Computed values

amorphous In-Ga-Zn oxide (In:Ga:Zn = 2:3:1), In atom (bonded to 4 O; to 5 O without the defect; 2.35 Å from the defect) at an O vacancy (charge +2; the missing O was bonded to 2 In and 1 Ga; nearest metals In at 2.1 Å, In at 2.4 Å, Ga at 2.8 Å, Ga at 3.1 Å and Zn at 3.3 Å) / DFT (r2SCAN) (remark: such values missed their lab check, which had only other elements; a learned potential made the glass; includes a lasting rearrangement of the glass) / C_Q(¹¹⁵In) -386 MHz / quadrupolar asymmetry 0.69
ordered Hf₀.₅Zr₀.₅O₂ (Pc), substitutional C on the O site, 2Hf+2Zr-coordinated O site (mean 2.19 Å), net spin polarization 1 μB in the +3 charge state and 0 μB in the +2 charge state / hybrid DFT (HSE06) (remark: it has rearranged away from the named sites; such barriers missed their lab check, and real ones can be far lower) / electron capture barrier Eb (classical, CCD, initial charge state q = +3) 0.75 eV / Marcus barrier for conduction-band electron capture by the +3 charge state 0.52 eV
amorphous In-Ga-Zn oxide (In:Ga:Zn = 3:1:2), O atom (of a hydroxyl; neighbours Zn at 1.88 Å (which has 4 O), Zn at 1.97 Å (5 O); H at 0.972 Å; 0.97 Å from the defect) at interstitial H (charge +1; as a hydroxyl; nearest metals Zn at 2.3 Å, Zn at 2.5 Å, Zn at 2.8 Å, Ga at 3.1 Å and Zn at 3.1 Å) / HSE06 on r²SCAN geometries (remark: such values missed their lab check; a learned potential made the glass; the sign means little, as η is near 1) / ¹⁷O quadrupole coupling C_Q (eQV_zz/h) 6.69 MHz / quadrupolar asymmetry 0.89
O vacancy with added F near the Si₄O₅N₂/Si(001) interface, at a depth of 0.6 Å in amorphous Si₄O₅N₂ from interface 1 / HISS (remark: one site in one model; the same calculation in HSE06 missed its lab check) / trap energy ET − EV for the +1/0 transition, referenced to the Si valence band 0.64 eV / trap energy ET − EV for the 0/-1 transition, referenced to the Si valence band 0.88 eV
Al-site Sn at the [11̄0] symmetric tilt Σ3 (111) grain boundary in CsCl-type RhAl, solute at its minimum-energy site, area per solute 0.61 nm² / DFT (r2SCAN) / shortest Sn-Al distance from the solute 2.49 Å / shortest Sn-Rh distance from the solute 2.61 Å / V_Voronoi of the Sn solute 15.0 Å3
RhCl(CO)₂* → RhCl(CO)* + CO* on Rh(111) precovered with 11.9 Al atoms/nm², in-plane cell area 1.01 nm² / rev-vdW-DF2 (remark: this method missed its lab check on clean surfaces' barriers; the search may have missed a lower arrangement of the layer) / transition-state energy relative to the gas-phase reactant -3.42 eV / transition-state energy relative to that on the clean surface, both referenced to the gas phase -0.13 eV
amorphous In-Ga-O with In:Ga = 1:5, O atom (neighbours Ga at 1.81 Å (which has 4 O), Ga at 1.86 Å (4 O), Ga at 1.93 Å (5 O)), quenched structure 5, no defects, broadening of 1 eV, energy axis shifted so the ZnO peak matches experiment / LAK with a full core hole on r²SCAN geometries (remark: not checked against measurements; a learned potential made the glass) / O K-edge absorption cross section at the 1st of 3 peaks 1.12 Mb / σ_peak (O K-edge, 2nd of 3 peaks) 0.97 Mb / O K-edge absorption cross section at the 3rd of 3 peaks 0.48 Mb
amorphous In-Ga-O with In:Ga = 2:1, O atom (bonded to 1 In and 2 Ga; to 2 In and 1 Ga without the defect; 2.70 Å from the defect) at interstitial H (charge -1; as a hydroxyl; nearest metals In at 2.6 Å, In at 2.6 Å, Ga at 2.8 Å, Ga at 2.9 Å and In at 2.9 Å) / LAK on r²SCAN geometries (remark: such values missed their lab check; a learned potential made the glass; it may ionize in a larger cell; metals trap two of the electrons, and in HSE06 such forms are almost never as stable as charge +1; includes a lasting rearrangement of the glass) / ¹⁷O quadrupole coupling C_Q (eQV_zz/h) 6.35 MHz